GGA-PBEsol run on alpha-O2Te [P41212, No. 92], biaxial ε_∥ = -1.5%, (100) plane finished: electron effective mass = 0.84 m0
WC run on AlCTaTi [P-6m2, No. 187] finished: density of states N(E) averaged over approximately E_F ± 0.4 eV = 0.353 states/eV per atom
RPBE run on HfPtS4, sheet, +0.5% biaxial strain in its plane finished: strain energy = 0.381 meV/atom, average in-plane stress (tensile positive) = 0.395 N/m
DFT-LDA run on VS2 [P63mc], on the lattice of SnS2 finished: density of states N(E) averaged over approximately E_F ± 0.2 eV = 1.267 states/eV per atom, spin polarisation near the Fermi level = 89.48 %, largest single-site spin moment (m_max) = 1.194 μ_B